{"formula": "gaseous HfMe", "case": "name: methylhafnium", "xc": "CCSD(T)//ωB97X-D3(BJ)", "remark": "not checked against measurements", "vertical IP [eV]": 6.51, "adiabatic ionization potential [eV]": 6.47, "vertical electron affinity EA_v [eV]": 0.08}
{"formula": "wurtzite Zn₀.₆₇Mg₀.₃₃O with 4.17% Na on the cation sublattice compensated by V_O on 2.08% of O sites", "case": "fully relaxed, single Zn₃₀Mg₁₆Na₂O₄₇ SQS, single domain", "xc": "DFT (PBEsol)", "remark": "not checked against measurements", "piezoelectric tensor element e33 [C m⁻²]": 1.46, "piezoelectric tensor element e31 [C m⁻²]": -0.58, "piezoelectric tensor element e15 [C m⁻²]": -0.44, "e31,f [C m⁻²]": -1.40}
{"formula": "aqueous conversion of [CuI(H2O)4]⁺ (square pyramidal, doublet) to [CuI(H2O)3]⁺ (square planar, doublet)", "case": "mass-balanced with liquid-phase water", "xc": "ωB97M-V/SMD//B3LYP-D4 with no outer waters", "remark": "not checked against measurements", "standard Gibbs free energy change at 25 °C [kJ mol⁻¹]": 16.2}
{"formula": "V_O in a-In-Ga-Zn-O (In:Ga:Zn = 5:1:6)", "case": "162-atom model no. 3", "xc": "DD-PBE0 + transition-state theory with r²SCAN prefactors", "remark": "a learned potential made the glass; not checked against measurements; the highest saddle's energy is only estimated; corrected for the glass's own relaxation", "log D (base 10, D in cm²/s) for the +2 charge state at 100 °C": -22.3, "log D (base 10, D in cm²/s) for the +2 charge state at 200 °C": -18.2, "log D (base 10, D in cm²/s) for the +2 charge state at 300 °C": -15.5, "log D (base 10, D in cm²/s) for the +2 charge state at 400 °C": -13.6}
{"formula": "initially clean Si(100)-p(2×2) (asymmetric dimers) with 10.2 F/nm² added", "case": "recoil ejection of F from the surface, 1.18 nm² slab at 0 K, outermost F with 1 bond to substrate Si, launched at 6.874 eV along the outward normal, single run", "xc": "r²SCAN molecular dynamics", "pull-back force on F at 6.77 fs [eV/Å]": 4.25, "pull-back force on F at 15.04 fs [eV/Å]": 3.16, "pull-back force on F at 25.81 fs [eV/Å]": 1.87, "pull-back force on F at 37.34 fs [eV/Å]": 1.07, "pull-back force on F at 54.46 fs [eV/Å]": 0.48}
{"formula": "breaking of the Si–N bond by an aqueous HF₂⁻ ion in a Si(OSiH₃)(NH₂)₂-NHSiH₃ cluster representing silicon oxynitride", "case": "associative pathway, 3 additional explicit waters, etchant concentration 1 mol/L", "xc": "r²SCAN-D4/SMD//B3LYP-D4", "remark": "this method missed its lab check; the change with temperature is unreliable; probably overstates the barrier, as another protonated group would leave first; ωB97M-V's Si-N barriers are far below those from measured etch rates", "log10 k (Eyring, per bond, k in s⁻¹, 80 °C, 1 M etchant)": 1.0}
{"formula": "fluorine adatom on iridium (111)", "xc": "transition-state theory on PBEsol with r²SCAN+rVV10's prefactor", "remark": "the same calculation in r2SCAN+rVV10 missed its lab check on barriers", "hop frequency per pathway in the easiest direction at 25 °C [s⁻¹]": 8.5e+07, "hop frequency per pathway in the easiest direction at 100 °C [s⁻¹]": 7.2e+08, "hop frequency per pathway in the easiest direction at 250 °C [s⁻¹]": 8.4e+09, "hop frequency per pathway in the easiest direction at 400 °C [s⁻¹]": 3.3e+10}
{"formula": "tetragonal P42/nmc phase of HfO₂ with 6.25% of its cations replaced by Y, one adjacent cation plane after another along the c axis of the polar phase, and 1.56% of its O atoms removed for charge neutrality", "case": "Hf₃₀Y₂O₆₃ cell at its equilibrium lattice parameters", "xc": "r²SCAN+rVV10", "remark": "the cell is held, and may deform if free", "effective polar-mode frequency [cm^-1]": 172}